| Compound | Symmetry | System | Theory | Remark | Result |
|---|---|---|---|---|---|
| BiScS₂ | C2/c | - | r2SCAN+rVV10 | - | volumetric mass density 5.41 g/cc; E_compound − E_competing phases 42 meV atom⁻¹; E_coh 4.66 eV atom⁻¹; total density of states (TDOS) at E_F 0.13 per eV per atom |
| Zn₄MnS₅ | P3m1 | - | r2SCAN+rVV10 | - | shear modulus 30 GPa; tensile modulus 79 GPa |
| Ca₃Fe₁₂Ti₁₆VO₄₈ | R3 | - | r2SCAN+U | - | volumetric mass density 4.71 g/cc; E_compound − E_competing phases 49 meV atom⁻¹ |
| NiPt₂ | I4/mmm | - | DFT-r2SCAN | - | volumetric mass density 17.91 g/cc; E_compound − E_competing phases -9 meV atom⁻¹; E_coh 5.46 eV atom⁻¹; total density of states (TDOS) at E_F 0.75 per eV per atom |
| CaPb₃₁Se₃₂ | Pm-3m | - | r2SCAN+rVV10 | - | shear modulus 30 GPa; tensile modulus 77 GPa |
| Ga₂SbP | P-4m2 | - | DD-r2SCANH with spin-orbit coupling | - | smallest vertical gap relative to the band gap E_g, both from DD-r2SCANH 0.00 eV |
| LaPd2As2 | I4/mmm | (102) surface | DFT-r2SCAN | perhaps lowered by a distortion | surface formation energy 0.84 J/m^2 |
| Bi₂Ge₃O₉ | P6₃/m | P_O | the study of a defect (r2SCAN, along one configuration coordinate) | - | defect emission linewidth (FWHM) at T = 300 K 0.52 eV; HR factor of the defect 12.1 |
| Fe₂CoSn | F-43m | - | DFT-r2SCAN | - | volume per atom 13.3 Å³ per atom |
| AgVOF₄ | P2₁/c | - | an optimally tuned hybrid (PBE-based) | - | tuned short-range exact-exchange admixture 45.1 %; spatial spread of the Wannier orbital on which the hybrid functional is tuned 2.45 Å² |
| InAl₃As₄ | P-43m | - | DFT-r2SCAN | - | volumetric mass density 4.26 g/cc; E_compound − E_competing phases 11 meV atom⁻¹; E_coh 3.64 eV atom⁻¹ |
| La₄Hf₃O₁₂(0001) surface | R-3 | - | DFT-r2SCAN | - | cation-site H₂O adsorption energy -0.93 eV; cation-site CO adsorption energy -0.33 eV; adsorption energy difference (CO minus H₂O) at a metal or metalloid cation site 0.61 eV |